MoF₆ adsorbed on Mo(110) with an B precoverage of 23.2 nm⁻², 1.12 nm² cell / rev-vdW-DF2 / largest Mo-F bond length inside the adsorbate 1.87 angstrom